Formula; Method; Remark; Result
film of BiGaO3(001) on rhombohedral Ga2O3(01-12); r²SCAN+rVV10; -; "work of separation W_sep 1.51 J/m²; minimum distance across the interface d_min 1.83 Å; interface dipole Δ 1.55 eV"
Pnma CaZrO3(100) on Fm-3m CaF2(110), fit 2; r²SCAN+rVV10; -; "work of separation W_sep 1.07 J/m²; minimum distance across the interface d_min 2.16 Å; interface dipole Δ 1.74 eV"
TiN(001) on Sc2Si2O7(110); r²SCAN+rVV10; this method failed a lab check: a work of adhesion's change between two substrates; "work of separation W_sep 1.02 J/m²; adhesion work (no more than twice the surface energy of the metal) 1.02 J/m²; Young's contact angle 115 degrees"
Im-3m Cr(100) on Cmcm Hf3AlN(021); r²SCAN+rVV10; -; "work of separation W_sep 3.52 J/m²; minimum distance across the interface d_min 2.48 Å; CPD -0.440 eV"
Fm-3m VH2(111) on I4/mmm WSi2(110); r²SCAN+rVV10; -; "work of separation W_sep 2.70 J/m²; minimum distance across the interface d_min 1.90 Å; CPD 0.236 eV"
film of V3Sn(110) on Al(110); r²SCAN+rVV10; -; "work of separation W_sep 4.54 J/m²; minimum distance across the interface d_min 2.48 Å; CPD -0.356 eV"
Bi(0001) on Sc2Si2O7(110); r²SCAN+rVV10; this method failed a lab check: a work of adhesion's change between two substrates; "work of separation W_sep 0.270 J/m²; adhesion work (no more than twice the surface energy of the metal) 0.267 J/m²; Young's contact angle 98.1 degrees"
film of SnS(100) on ThCu2P2(0001); r²SCAN+rVV10; -; "work of separation W_sep 0.676 J/m²; minimum distance across the interface d_min 2.45 Å; interface dipole Δ -0.577 eV"
film of ZnGa2S4(100) on AlInN2(010) [wurtzite (10-10)]; r²SCAN+rVV10; -; "work of separation W_sep 0.912 J/m²; minimum distance across the interface d_min 1.77 Å; interface dipole Δ 1.58 eV"
Pm-3m AuZn(100) on P4/mbm KAlF4(001); r²SCAN+rVV10; this method failed a lab check: work of separation; work of separation W_sep 0.261 J/m²
film of 4H SiC(11-20) on HfO2(010) (Pbca); r²SCAN+rVV10; -; "work of separation W_sep 4.36 J/m²; minimum distance across the interface d_min 1.66 Å; interface dipole Δ 0.215 eV"
film of LaNi2(100) on MoSi2(001); r²SCAN+rVV10; -; "work of separation W_sep 3.48 J/m²; minimum distance across the interface d_min 2.20 Å; CPD -1.13 eV"